Calculated properties

Calculations on SrNdGaO₄ in Pnma with r2SCAN yield a volume of 16.1 Å³/atom.
With r2SCAN+rVV10, we obtain for Ba2La2Zn13 in R-3m a shear modulus of 25 GPa and a Young's modulus of 65 GPa.
With r2SCAN, we obtain for RbCa₃Ge₄ in Pmmn a shear modulus of 23 GPa and a Young's modulus of 56 GPa.
Calculations on the (101̄0) surface of Fe₂Rh₃Al in P3̄m1 with r2SCAN yield a surface energy of 2.28 J/m2.